DFT results

| Compound | Functional | Result |
|---|---|---|
| hafnium monosilicide (001)/tin (100) interface | r²SCAN+rVV10 | work of separation W_sep 1.78 J/m²; closest atomic contact across the interface 2.78 Å; ΔΦ (HfSi relative to Sn) -0.36 eV |
| single-layer hafnium disulfide supported on iridium oxide (110) | r²SCAN+rVV10 | rigid work of separation 0.381 J/m²; interfacial spacing 2.313 Å; WF of the contact 6.006 eV; change in E_vac after adding the 2D layer -0.166 eV |